Computed values

Task: estimate the PBEsol result for AlB2 (P6/mmm).
Answer: density of states within about 0.4 eV of the Fermi energy 0.125 states/eV per atom, ħω_p (directional average) 9.039 eV, Drude plasma frequency for light polarized in the basal plane 8.357 eV, c-axis Drude plasma frequency 10.27 eV, orientationally averaged ρλ figure of merit 8.999 10⁻¹⁶ Ω m² and ρλ perpendicular to the c-axis 10.83 10⁻¹⁶ Ω m²

Q: What does HSE06 give for WNi4 (I4/m)?
A: The density of states within about 0.4 eV of the Fermi energy is 0.530 states/eV per atom and the max. Γ phonon freq. (computed cell) is 271.7 cm-1.

Q: What does SCAN give for CuAl (Pmmn)?
A: The density of states within about 0.4 eV of the Fermi energy is 0.249 states/eV per atom.

Task: estimate the r²SCAN result for Mo6Mn4CoPd (I4/mmm) (at the lattice parameters of V6Mn4CoPd) (remark: doubtful).
Answer: density of states within about 0.4 eV of the Fermi energy 1.126 states/eV per atom, spin polarization ratio near the Fermi energy 28.62 % and largest local magnetic moment (spin contribution) 2.329 μB